Computed values

- YNi2Zn5 in Immm: r2SCAN reflectance (λ = 450 nm) 57 %, reflectance (λ = 550 nm) 57 %, reflectance (λ = 633 nm) 67 %, reflectance (λ = 650 nm) 69 %
- TiTa2Nb in P4/mmm: r2SCAN reflectance (λ = 450 nm) 45 %, reflectance (λ = 550 nm) 40 %, reflectance (λ = 633 nm) 59 %, reflectance (λ = 650 nm) 64 %
- CoIrPd in Pmmn: r2SCAN reflectance (λ = 450 nm) 69 %, reflectance (λ = 550 nm) 70 %, reflectance (λ = 633 nm) 72 %, reflectance (λ = 650 nm) 72 %
- AuAg$_2$SbTe$_4$ in P2/m: r²SCAN+rVV10 reflectance (λ = 450 nm) 62 %, reflectance (λ = 550 nm) 62 %, reflectance (λ = 633 nm) 57 %, reflectance (λ = 650 nm) 57 %
- Co$_2$HfSc in Fm-3m: r2SCAN reflectance (λ = 450 nm) 50 %, reflectance (λ = 550 nm) 45 %, reflectance (λ = 633 nm) 42 %, reflectance (λ = 650 nm) 42 %
- Y5Co2B6 in R-3m: r2SCAN reflectance (λ = 450 nm) 53 %, reflectance (λ = 550 nm) 51 %, reflectance (λ = 633 nm) 47 %, reflectance (λ = 650 nm) 46 %
- Mg5Pt4Sn in P4/mmm: r2SCAN reflectance (λ = 450 nm) 65 %, reflectance (λ = 550 nm) 72 %, reflectance (λ = 633 nm) 73 %, reflectance (λ = 650 nm) 73 %
- BaRhCuZn in R3m: r2SCAN reflectance (λ = 450 nm) 52 %, reflectance (λ = 550 nm) 56 %, reflectance (λ = 633 nm) 52 %, reflectance (λ = 650 nm) 52 %
- Rh$_2$RuHfB in P4/mmm: r2SCAN reflectance (λ = 450 nm) 50 %, reflectance (λ = 550 nm) 44 %, reflectance (λ = 633 nm) 49 %, reflectance (λ = 650 nm) 50 %
- Sn$_3$Pt$_2$La$_3$ in Cmcm: r2SCAN reflectance (λ = 450 nm) 46 %, reflectance (λ = 550 nm) 48 %, reflectance (λ = 633 nm) 49 %, reflectance (λ = 650 nm) 49 %
- Ga$_2$CoFe in P4/mmm: r2SCAN reflectance (λ = 450 nm) 47 %, reflectance (λ = 550 nm) 51 %, reflectance (λ = 633 nm) 54 %, reflectance (λ = 650 nm) 55 %
- AgAu4ZnAl2 in R-3m: r2SCAN reflectance (λ = 450 nm) 72 %, reflectance (λ = 550 nm) 69 %, reflectance (λ = 633 nm) 69 %, reflectance (λ = 650 nm) 69 %
- barium magnesium rhenium oxide (Ba$_2$MgReO$_6$) in Fm-3m: r2SCAN reflectance (λ = 450 nm) 19 %, reflectance (λ = 550 nm) 15 %, reflectance (λ = 633 nm) 13 %, reflectance (λ = 650 nm) 13 %
- Bi$_2$Sc$_2$Na$_2$O in I4/mmm: r2SCAN reflectance (λ = 450 nm) 36 %, reflectance (λ = 550 nm) 31 %, reflectance (λ = 633 nm) 29 %, reflectance (λ = 650 nm) 31 %
- Sn$_4$GaNi$_3$Y$_2$ in P-4m2: r2SCAN reflectance (λ = 450 nm) 46 %, reflectance (λ = 550 nm) 49 %, reflectance (λ = 633 nm) 54 %, reflectance (λ = 650 nm) 55 %
- GaAuZr$_4$C$_2$ in P-6m2: r2SCAN reflectance (λ = 450 nm) 45 %, reflectance (λ = 550 nm) 41 %, reflectance (λ = 633 nm) 46 %, reflectance (λ = 650 nm) 47 %
- Ni$_2$As in P4/nmm: r2SCAN reflectance (λ = 450 nm) 46 %, reflectance (λ = 550 nm) 51 %, reflectance (λ = 633 nm) 55 %, reflectance (λ = 650 nm) 56 %
- AlRhNiMn in F-43m: r2SCAN reflectance (λ = 450 nm) 39 %, reflectance (λ = 550 nm) 48 %, reflectance (λ = 633 nm) 52 %, reflectance (λ = 650 nm) 52 %
- AlGa$_5$Mg in P4/mmm: r2SCAN reflectance (λ = 450 nm) 85 %, reflectance (λ = 550 nm) 83 %, reflectance (λ = 633 nm) 82 %, reflectance (λ = 650 nm) 82 %
- ScY$_2$Ca in P4/mmm: r2SCAN reflectance (λ = 450 nm) 50 %, reflectance (λ = 550 nm) 55 %, reflectance (λ = 633 nm) 60 %, reflectance (λ = 650 nm) 59 %
- Cu$_2$Y$_5$Te in I4/mcm: r2SCAN reflectance (λ = 450 nm) 40 %, reflectance (λ = 550 nm) 50 %, reflectance (λ = 633 nm) 49 %, reflectance (λ = 650 nm) 50 %
- AuPd$_3$ in Imm2: r2SCAN reflectance (λ = 450 nm) 59 %, reflectance (λ = 550 nm) 62 %, reflectance (λ = 633 nm) 64 %, reflectance (λ = 650 nm) 64 %
- Zn$_3$Ni$_4$V in P4/mmm: r2SCAN reflectance (λ = 450 nm) 51 %, reflectance (λ = 550 nm) 60 %, reflectance (λ = 633 nm) 62 %, reflectance (λ = 650 nm) 63 %
- CoFe$_5$ in P-3m1: r2SCAN reflectance (λ = 450 nm) 50 %, reflectance (λ = 550 nm) 54 %, reflectance (λ = 633 nm) 57 %, reflectance (λ = 650 nm) 57 %
- SnIn$_4$Te$_5$ in I4/mmm: r²SCAN+rVV10 reflectance (λ = 450 nm) 59 %, reflectance (λ = 550 nm) 53 %, reflectance (λ = 633 nm) 42 %, reflectance (λ = 650 nm) 39 %
- Sc4Mg5Hf in P4/mmm: r2SCAN reflectance (λ = 450 nm) 60 %, reflectance (λ = 550 nm) 59 %, reflectance (λ = 633 nm) 56 %, reflectance (λ = 650 nm) 56 %
- SnInAu$_3$ in P2$_1$/m: r2SCAN reflectance (λ = 450 nm) 68 %, reflectance (λ = 550 nm) 73 %, reflectance (λ = 633 nm) 74 %, reflectance (λ = 650 nm) 74 %
- Ag$_2$Ni$_7$La$_3$ in R-3m: r2SCAN reflectance (λ = 450 nm) 53 %, reflectance (λ = 550 nm) 55 %, reflectance (λ = 633 nm) 58 %, reflectance (λ = 650 nm) 59 %
- In$_3$ZnY$_2$ in Pmm2: r2SCAN reflectance (λ = 450 nm) 54 %, reflectance (λ = 550 nm) 56 %, reflectance (λ = 633 nm) 53 %, reflectance (λ = 650 nm) 53 %
- PdAg3Au2 in P6/mmm: r2SCAN reflectance (λ = 450 nm) 56 %, reflectance (λ = 550 nm) 62 %, reflectance (λ = 633 nm) 64 %, reflectance (λ = 650 nm) 65 %
- ZnAg$_{11}$Ca in C2/m: r2SCAN reflectance (λ = 450 nm) 81 %, reflectance (λ = 550 nm) 86 %, reflectance (λ = 633 nm) 87 %, reflectance (λ = 650 nm) 88 %
- InCuIrSc in F-43m: r2SCAN reflectance (λ = 450 nm) 47 %, reflectance (λ = 550 nm) 42 %, reflectance (λ = 633 nm) 46 %, reflectance (λ = 650 nm) 47 %